{"compound": "tetragonal TaTi2Ge2", "space_group": "P4/mbm, tetragonal", "method": "r2SCAN", "Ge–Ge nearest-neighbor distance [angstrom]": 2.52, "dNN(Ti–Ge) [angstrom]": 2.58, "dNN(Ta–Ge) [angstrom]": 2.66}
{"compound": "CoPdPt2O6", "space_group": "Cmmm", "method": "r²SCAN+U", "dNN(Pd–O) [angstrom]": 1.97, "dNN(Pt–O) [angstrom]": 2.01, "dNN(Co–O) [angstrom]": 2.16}